Simulation summary

Compound, Symmetry, Case, Functional, Remark, Result
rhombohedral Co6Pd, R-3m, "Ir_Co center (site 1 of 3), 16.7% Ir", DFT (LDA), -, density of states within about 0.4 eV of the Fermi level 1.305 states/eV per atom; spin polarisation near the Fermi level -38.22 %; net spin moment of the cell 8.451 μB; largest spin moment on one atom 1.710 μB
hexagonal Hf4GeC2S, P-6m2, -, r²SCAN+D3(BJ)-ATM, -, density of states within about 0.4 eV of the Fermi level 0.286 states/eV per atom
YBiSe, P4/nmm, "S substituting for Se, 25% S", DFT (r2SCAN), "doubtful: the k-mesh, or the interpolation on it, may be too coarse", density of states within about 0.4 eV of the Fermi level 0.194 states/eV per atom
tetragonal Mg2AuAg, P4/mmm, "Au_Ag (q = 0) center, 32-atom cell", r²SCAN-L, -, density of states within about 0.4 eV of the Fermi level 0.283 states/eV per atom
tetragonal Sr8Pd5Au, I-4, "Au_i (q = 0) center, 28-atom cell", TM, -, density of states within about 0.4 eV of the Fermi level 0.480 states/eV per atom
Sn4GeSi7, Cm, -, vdW-DF-cx, -, density of states within about 0.4 eV of the Fermi level 0.092 states/eV per atom
monoclinic MgY2Zn4, C2/m, -, DFT-PBEsol, -, density of states within about 0.4 eV of the Fermi level 0.579 states/eV per atom; shear modulus (Hill average) 38.75 GPa; Young's modulus (Hill average) 98.18 GPa; Poisson's ratio (Hill average) 0.267; longitudinal speed of sound in a polycrystal 4.633 km/s; transverse speed of sound in a polycrystal 2.612 km/s
Sc4GaN3, P63/mmc, "S substituting for N (site 1 of 2), 4.17% S", DFT (r2SCAN), -, density of states within about 0.4 eV of the Fermi level 0.218 states/eV per atom
Ca6InO8, Fm-3m, "neutral Ca vacancy, 30-atom cell", DFT-PBEsol, -, density of states within about 0.4 eV of the Fermi level 0.903 states/eV per atom
tetragonal LaCu6Si2, P4/mmm, -, HISS, -, density of states within about 0.4 eV of the Fermi level 0.287 states/eV per atom
hexagonal Zr5BSn3, P63/mcm, -, HISS, -, density of states within about 0.4 eV of the Fermi level 0.490 states/eV per atom
ThGe, Fm-3m, -, DFT (r2SCAN), -, density of states within about 0.4 eV of the Fermi level 0.315 states/eV per atom
Pb2AsI, R3m, -, GAM, -, density of states within about 0.4 eV of the Fermi level 0.103 states/eV per atom
hexagonal Y2Zn6Ge3, P-62m, -, SG4, -, density of states within about 0.4 eV of the Fermi level 0.188 states/eV per atom
hexagonal TiCu2, P6/mmm, "Nb_Ti center, 1 in 9", vdW-DF3-opt1, -, density of states within about 0.4 eV of the Fermi level 0.644 states/eV per atom
orthorhombic Cu2CdGeSe2Te2, Fmm2, -, DFT (r2SCAN), -, density of states within about 0.4 eV of the Fermi level 0.095 states/eV per atom